First-principles data

When molybdenum at the niobium position (MoNb) in tetragonal FeNbGe2 (iron niobium germanide) [P4/nmm, No. 129] (1 in every 8 substituted) is calculated with r2SCAN, the lattice parameter along the a axis is 3.635 Å, the cell parameter along the c axis is 9.202 Å, the average of the 12 shortest interatomic distances from the doping site is 2.853 Å and the ΔV_atom/V_atom is -0.679 %. We ran HSE06 on the (100) surface of Ir8Rh2Co [C2/m] (13.2 Å film) and found that its E_vac − EF is 4.9 eV. When vanadium at the magnesium position in wurtzite MgTe [P63mc, No. 186] (1 in every 18 substituted) is calculated with optB88-vdW, the total spin magnetic moment of the cell is 3 μ_B and the max. atomic spin moment ms is 2.796 μ_B. We ran TASK on orthorhombic Sr2OTe (110) [Cmcm, No. 63] (12.2 Å thick film) and found that its calculated band gap is 3.8 eV.